Computed values

HSE06 predicts that HgInZrI6 in P312 has a computed least direct gap of 0.56 eV and a computed band gap with spin-orbit coupling of 0.42 eV.
GW (G₀W₀@r2SCAN) gives Zn4B6O12S in I-43m a computed least direct gap of 7.55 eV, a quasiparticle weight at valence top of 0.81, a quasiparticle weight at conduction bottom of 0.85, a computed band gap with spin-orbit coupling of 7.55 eV and a computed least direct gap with spin-orbit coupling of 7.55 eV.